{"formula": "Ga4NP2Sb(11-20) surface", "sg": "No. 156", "case": "5.7 Å film", "xc": "DFT-HSE06", "remark": "doubtful: it includes the strain energy of another functional's geometry", "surface formation energy [J/m²]": 0.34}